1. Cu2VSe2S2 (space group Cmm2, no. 35): DFT-LDA density of states within about 0.4 eV of the Fermi level 0.630 states/eV per atom
2. ScZrGa4 (space group Imm2, no. 44): r²SCAN+SOC density of states within about 0.4 eV of the Fermi level 0.381 states/eV per atom
3. Zr2Ir2FeCo (space group C2/m, no. 12): mBEEF density of states within about 0.4 eV of the Fermi level 0.743 states/eV per atom, spin polarisation near the Fermi level -20.77 %, largest spin moment on one atom 2.769 μB
4. HfTiFe2Ir2Ga2 (space group P-4m2, no. 115): r²SCAN density of states within about 0.4 eV of the Fermi level 0.231 states/eV per atom
5. Au4In3Sb (space group Pmm2), Hg substituting for Au (next to 2 Au, 3 In and 4 Sb), 12.5% Hg: GGA-PBEsol (remark: doubtful) density of states within about 0.4 eV of the Fermi level 0.375 states/eV per atom
6. La3Mn4Sn4 (space group Immm, no. 71): GGA-PBEsol (remark: not the ground state) density of states within about 0.4 eV of the Fermi level 1.020 states/eV per atom, spin polarisation near the Fermi level -45.91 %, largest spin moment on one atom 3.488 μB
7. Sc7Sn2Te2 (space group Imm2, no. 44): BEEF-vdW density of states within about 0.4 eV of the Fermi level 1.151 states/eV per atom
8. cubic BaMoO3, Ge substitutional on Mo, 14.3% Ge: WC density of states within about 0.4 eV of the Fermi level 0.336 states/eV per atom
9. CuGaSn2O6 (space group R3, no. 146), neutral vacancy on the Ga sublattice, 40-atom cell: GGA-PBEsol (remark: doubtful: a missing or small moment may come from starting with too little spin, or none) density of states within about 0.4 eV of the Fermi level 0.524 states/eV per atom
10. Ta5W3 (space group R32, no. 155): SG4 density of states within about 0.4 eV of the Fermi level 0.971 states/eV per atom, energy of mixing from Ta and W in the Pm-3n structure 16.08 meV/atom
11. PdNi3B2 (space group Fmm2, no. 42): r²SCAN density of states within about 0.4 eV of the Fermi level 0.563 states/eV per atom
12. Ca3Mg2Ga (space group C2/m, no. 12), Al substitutional on Ga, 1 in 6: HSE density of states within about 0.4 eV of the Fermi level 0.581 states/eV per atom
13. Ti11PdIr4 (space group Immm, no. 71), close pair: HSE density of states within about 0.4 eV of the Fermi level 0.844 states/eV per atom
14. SrRh2P2 (space group I4/mmm, no. 139), neutral P antisite on the Rh site, 25-atom cell: r²SCAN density of states within about 0.4 eV of the Fermi level 0.453 states/eV per atom
15. fluorite-type PtIn2, Hf substitutional on In, 1 in 16: HSE density of states within about 0.4 eV of the Fermi level 0.397 states/eV per atom
16. CoNiB2 (space group Pmc2_1, no. 26): HSE density of states within about 0.4 eV of the Fermi level 0.351 states/eV per atom, shear modulus (Hill average) 137.1 GPa, Young's modulus (Hill average) 358.1 GPa, highest zone-centre vibration of the computed cell 774.2 cm⁻¹, Poisson's ratio (Hill average) 0.306, longitudinal speed of sound in a polycrystal 8.055 km/s
17. Ti10Ge3Si3 (space group P-62m), neutral Ti vacancy (5-fold site), 32-atom cell: HSE density of states within about 0.4 eV of the Fermi level 0.444 states/eV per atom
18. ikunolite (Bi4S3), neutral vacancy on the S sublattice (6-fold site), 28-atom cell: HSE12 density of states within about 0.4 eV of the Fermi level 0.196 states/eV per atom
19. Hf2IrAl8 (space group P4/mmm, no. 123): r²SCAN density of states within about 0.4 eV of the Fermi level 0.341 states/eV per atom
20. Y3Ni8Ag (space group Cm, no. 8): r²SCAN density of states within about 0.4 eV of the Fermi level 0.800 states/eV per atom
21. Nb4BC7 (space group P-6m2): HISS density of states within about 0.4 eV of the Fermi level 0.243 states/eV per atom
22. B20 NiSi (space group P213), Cd substituting for Si, 1 in 16: WC density of states within about 0.4 eV of the Fermi level 0.335 states/eV per atom
23. CrSnO2 (space group R-3m, no. 166), S substitutional on O, 1 in 14: HSE density of states within about 0.4 eV of the Fermi level 0.106 states/eV per atom, spin polarisation near the Fermi level -1.78 %, net spin moment of the cell 20.78 μB, largest spin moment on one atom 2.652 μB
24. Heusler TiCo2Al, Ni substitutional on Co, 1 in 16: GGA-PBEsol density of states within about 0.4 eV of the Fermi level 0.622 states/eV per atom, spin polarisation near the Fermi level 27.56 %, net spin moment of the cell 6.988 μB, largest spin moment on one atom 0.701 μB